{"compound": "interstitial H near the interface of amorphous HfO2 on monolayer MoS2", "system": "5.4 Å into the amorphous HfO2 from interface 2, bonded to 1 O at charge +1, bonded to 3 Hf at charge -1", "method": "HISS", "remark": "one site in one model; shallow levels aren't counted", "stable charge across the gap of monolayer MoS2 [e]": 1}